Calculated properties

Crystal, Symmetry, Case, Functional, Remark, Harmonic wavenumber [cm-1]
hexagonal La2O3, P-3m1, "Hf on La's site next to N on O's site, charge 0, at a 4-fold site of O, C3v symmetry, local vibrational mode: the 2nd highest of 3, mainly a stretch of Hf-N", RPBE at r²SCAN's lattice, "its lab check passed, but had no case like this", 572